DFT results

formula	system	functional	remark	log10 of the reaction probability per collision from the gas (300 °C, if the layer doesn't block it)
HCOOH* → COOH* + H* on EtCp-precovered Rh(111) (1.9 EtCp/nm²)	1.57 nm² cell	harmonic transition-state theory on r²SCAN+rVV10//rev-vdW-DF2	the same calculation in rev-vdW-DF2 missed its lab check on clean surfaces' barriers; any barrier to entering the layer is left out; the slab's lower magnetic state isn't used	-0.3
reaction Ru(tmm)(CO)3* → Ru(CO)3* + tmm* on Ru(10-15) precovered with 2.4 tmm per nm²	1.69 nm² cell, tmm: trimethylenemethane	harmonic transition-state theory on rev-vdW-DF2	this method missed its lab check on clean surfaces' barriers; the barrier may be far too high, as the path may not begin at the reactant's lowest pose; may be too fast, as any rise to the separated fragments isn't counted	0.0
the reaction Mo(CH2CHCH2)Cp(CO)2* → Mo(cyclo[CCHCHCHCH])(CH2CHCH2)(CO)2* + H* on Mo(321) precovered with 10.8 NH per nm²	1.67 nm² cell	harmonic transition-state theory on rev-vdW-DF2	this method missed its lab check on clean surfaces' barriers; the barrier may be far too high, as the top wasn't joined to the reactant; any barrier to entering the layer is left out; no saddle, as the path falls straight to the products; may be too fast, as any rise to the separated fragments isn't counted	-5.6
CH₃CHCH₂* → CH₂CHCH₂* + H* on Ir(211) precovered with 7.3 CO/nm²	1.09 nm² cell	harmonic transition-state theory on RPBE//rev-vdW-DF2	the layer has a lower arrangement that the search missed; the barrier may be too high, as the path starts above the reactants' lowest state; the layer rearranges into a higher form than its reference, and a lower one may exist; any barrier to entering the layer is left out	-9.7